Simulation summary

Compound	Space group	System	experiment	Method	Remark	Result
In2Ga3N5	C2, #5	-	-	LDA	-	hole effective mass (harmonic mean over directions) 0.208 m0
KLiH2S2	P-4m2, #115	at 8 GPa	-	r2SCAN	-	hole effective mass (harmonic mean over directions) 1.561 m0
W3MoSe4Te4	Pmm2, #25	-2% uniaxial strain along [001]	-	PBE+D3(BJ)	doubtful	hole effective mass (harmonic mean over directions) 0.571 m0
SiCO4	C222_1, #20	-	-	PBE	-	hole effective mass (harmonic mean over directions) 2.014 m0
Zn5SSe2Te2	Imm2, #44	-	-	LDA	-	hole effective mass (harmonic mean over directions) 0.192 m0
Al3GaP4	P-43m, #215	+1.6% biaxial strain in the (111) plane	-	PBE	-	hole effective mass (harmonic mean over directions) 0.309 m0; E_strained − E_unstrained 5.783 meV/atom; average of the two in-plane principal stresses (tension taken as positive) 2.790 GPa
magnesium aluminum oxide	R3m, #160	-1.5% biaxial strain in the (0001) plane	-	revPBE	-	hole effective mass (harmonic mean over directions) 1.634 m0
ScCu2InO4	P-3m1, #164	-3% biaxial strain in the (0001) plane	-	LDA	doubtful	hole effective mass (harmonic mean over directions) 1.068 m0
Sr2ZrTiO6	P4/mmm, #123	-	-	LDA	doubtful	hole effective mass (harmonic mean over directions) 1.231 m0
Cd3HgZn2Te6	P3m1, #156	at 1.5 GPa	-	BLYP	-	hole effective mass (harmonic mean over directions) 0.157 m0
Ba2ZrTiO6	Fm-3m, #225	-	-	PBEsol	doubtful	hole effective mass (harmonic mean over directions) 1.190 m0
GeSi2O6	C2, #5	-	-	PBEsol	doubtful	hole effective mass (harmonic mean over directions) 3.528 m0
CaCdF4	P4/mmm, #123	+1.6% biaxial strain in the (100) plane	-	MS2	-	hole effective mass (harmonic mean over directions) 2.041 m0
InB3Al2N6	P3m1, #156	-	-	PBEsol	-	hole effective mass (harmonic mean over directions) 1.123 m0
SrBaZr2O6	P4/mmm, #123	-	-	r2SCAN	doubtful	hole effective mass (harmonic mean over directions) 1.282 m0
ilmenite LN	-	-	-	revTPSS	-	hole effective mass (harmonic mean over directions) 1.725 m0
MgSn2GeO4	Cm, #8	-	-	GLLB-SC	-	hole effective mass (harmonic mean over directions) 1.390 m0
KAgBr2	P-3m1, #164	-	-	LDA	-	hole effective mass (harmonic mean over directions) 0.901 m0
Al3AsSb2	Cc, #9	-	-	r2SCAN	-	hole effective mass (harmonic mean over directions) 0.225 m0; relative energy vs. Imm2 ordering -2.529 meV/atom
CSn2N4	Pm, #6	-	-	r2SCAN	doubtful: the gap is so narrow that the bands may be inverted	hole effective mass (harmonic mean over directions) 1.126 m0
alpha-germanium monotelluride	R3m, #160	+1.6% biaxial strain in the (11-20) plane	GeTe (R3m): hole mass = 0.3 m_e (2e+20 carriers per cm³, density-of-states)	PBE	-	hole effective mass (harmonic mean over directions) 0.222 m0; E_strained − E_unstrained 3.068 meV/atom; average of the two in-plane principal stresses (tension taken as positive) 1.066 GPa
Ag4FCl3	P4/mmm, #123	+1% biaxial strain in the (110) plane	-	PBE+D3(BJ)	-	hole effective mass (harmonic mean over directions) 0.671 m0
SiGe5N8	Cc, #9	-1.6% biaxial strain in the (001) plane	-	r2SCAN	doubtful	hole effective mass (harmonic mean over directions) 1.660 m0
Ga6NP5	C222, #21	+2.4% biaxial strain in the (001) plane	-	PBE	-	hole effective mass (harmonic mean over directions) 0.158 m0; E_strained − E_unstrained 9.381 meV/atom; average of the two in-plane principal stresses (tension taken as positive) 3.212 GPa